{"compound": "Mn segregated at the Σ5 (210)[001] symmetric tilt grain boundary in fcc Rh", "system": "site of lowest segregation energy, one solute atom per 0.81 nm²", "method": "r2SCAN meta-GGA", "smallest Mn-Rh spacing around the Mn solute [angstrom]": 2.78, "Bader charge of solute Mn [e]": 0.91, "magnetic moment of the Mn solute (Hirshfeld) [Bohr magnetons]": 4.05, "Voronoi polyhedral volume of the Mn solute atom [Å^3]": 16.4}